First-principles data

Calculations on an adlayer of CH3C on Rh(211) (1.07 nm² cell) with optB88-vdW//rev-vdW-DF2 yield an E_form per adsorbate (mean, 0.9 nm⁻², reference states CH4(g), H2(g)) of 0.97 eV, an E_form per adsorbate (mean, 2.8 nm⁻², reference states CH4(g), H2(g)) of 0.98 eV, an E_form per adsorbate (mean, 3.7 nm⁻², reference states CH4(g), H2(g)) of 1.01 eV, an E_form per adsorbate (mean, 5.6 nm⁻², reference states CH4(g), H2(g)) of 1.07 eV, an E_form per adsorbate (mean, 7.5 nm⁻², reference states CH4(g), H2(g)) of 1.17 eV and an E_form per adsorbate (mean, 8.4 nm⁻², reference states CH4(g), H2(g)) of 1.30 eV.
Calculations on an adlayer of atomic Si on Ni/Si-terminated NiSi(111) (1.16 nm² cell) with rev-vdW-DF2 (remark: not checked against measurements) yield an E_form per adsorbate (mean, 0.9 nm⁻², reference states SiH4(g), H2(g)) of -0.69 eV, an E_form per adsorbate (mean, 2.6 nm⁻², reference states SiH4(g), H2(g)) of -0.68 eV and an E_form per adsorbate (mean, 13.0 nm⁻², reference states SiH4(g), H2(g)) of -0.24 eV.
Calculations on SiF-covered Mo(110) (A = 1.12 nm²) with rev-vdW-DF2 yield an E_f/adsorbate (mean) at 0.9 per nm², gas references HF, SiH4 and H2 of -2.66 eV, an E_f/adsorbate (mean) at 3.6 per nm², gas references HF, SiH4 and H2 of -2.73 eV, an E_f/adsorbate (mean) at 7.1 per nm², gas references HF, SiH4 and H2 of -2.70 eV, an E_f/adsorbate (mean) at 8.9 per nm², gas references HF, SiH4 and H2 of -2.57 eV, an E_f/adsorbate (mean) at 10.7 per nm², gas references HF, SiH4 and H2 of -2.45 eV and an E_f/adsorbate (mean) at 12.5 per nm², gas references HF, SiH4 and H2 of -2.22 eV.
Calculations on OH adlayer on Si-terminated C54-TiSi2(111) (A = 1.36 nm²) with rev-vdW-DF2 (remark: not checked against measurements; the surface itself rearranges; lies above a mixture of thinner and denser layers in rev-vdW-DF2) yield an E_form per adsorbate (mean, 2.2 nm⁻², reference states H2O(g), H2(g)) of -0.99 eV and an E_form per adsorbate (mean, 4.4 nm⁻², reference states H2O(g), H2(g)) of -1.06 eV.